We ran r²SCAN on AlNiPt4 (Cmmm, orthorhombic) and found that its average Ni Bader charge is 0.34 e, its average Pt Bader charge is -0.65 e and its average Al Bader charge is 2.25 e.
We ran r²SCAN on CoSbSn6 (C2/m, monoclinic) and found that its Sb quadrupolar coupling magnitude is 123 MHz and its Sb NQR frequency ν_NQR (highest line) is 34.2 MHz.